Calculated properties

Within PBEsol, AgMnPO₅ (space group P1̄) is found to have a magnetization M of 0.0 Bohr magnetons per atom.
Within rVV10, AlGa₃Sn₄Se₄ (space group Pm) is found to have a density of states within about 0.4 eV of the Fermi energy of 0.269 states/eV per atom.
PdTiNi₂Ge₂ (space group P6̄m2) was studied in HSE06, where its formation enthalpy equals -0.3 eV atom⁻¹.
PbZn₃SeTe₃ (space group Amm2) (in the unit cell of HgZn₃SeTe₃) was studied in HSE06, where its calculated energy band gap equals 0.0 eV.
Within PBEsol, Mn₄GaSn (space group Cmmm) is found to have a density of states within about 0.2 eV of the Fermi energy of 0.992 states/eV per atom.
Cu₉Zn₂ (space group C2/m) was studied in r2SCAN+rVV10, where its density of states within about 0.4 eV of the Fermi energy equals 0.281 states/eV per atom.
Within PBEsol, Sr₆LiMgIn₄ (space group C2/m) (-1.5% [100] uniaxial strain) is found to have an atomic volume of 33 Å³/atom.
Within PBEsol, CaSn₂O₅ (space group C2/c) is found to have a directional harmonic mean hole mass ⟨1/mh*⟩⁻¹ of 2.151 mₑ.